Computed values

[r²SCAN+U] delafossite CoO2Pt: T_vis of a 10 nm film = 42 %
[r²SCAN] SbScV (space group Pnma, No. 62) (remark: The state that began with all its spins parallel has lost its moments, and lies 143 meV per spin above this order in r2SCAN, which is far less than parallel spins do in the model. So its spins don't follow the model, and none of these values can be relied on): critical temperature for antiferromagnetic order = 625 K, maximum magnon propagation speed = 98 km s⁻¹, lowest spin-wave speed c_min = 71 km s⁻¹